Calculated properties

compound  space group  case  theory  remark  surface energy [J/m^2]
KInSb4  Pnma  (101) surface  DFT (r2SCAN)  perhaps lowered by a distortion  0.45
MgSnP2  I-42d  (100) surface  DFT (r2SCAN)  -  0.86
tin tungsten oxide Sn₃W₂O₉  P2₁3  (111) surface plane  DFT (r2SCAN)  -  0.29
GeSe2  P21/c  (100) surface  r2SCAN+rVV10  -  0.13
iridium aluminum silicide Ir₃AlSi₃  P4₁2₁2  (213) surface plane  DFT (r2SCAN)  may be polar  1.91
(C₂H₆)(CH₄)(HCl)₂(PCl₂F)  P1̄  (110) surface plane  r2SCAN+rVV10  -  0.09
lithium copper vanadium oxide LiCu₂VO₄  Pmn2₁  (110) surface plane  DFT (r2SCAN)  -  0.39
HBr(021) surface  Pnma  -  r2SCAN+D4  -  0.08
lithium germanide LiGe  P2/m  (001) surface plane  DFT (r2SCAN)  -  0.49
actinium gallium oxide AcGaO₃  R3̄c  (011̄8) surface plane  DFT (r2SCAN)  -  1.35
Ga2Te5  P21/c  (001) surface  r2SCAN+rVV10  -  0.19
zinc gallium telluride Zn₉Ga₄Te₁₁  Pmm2  (001) surface plane  r2SCAN+rVV10  -  0.57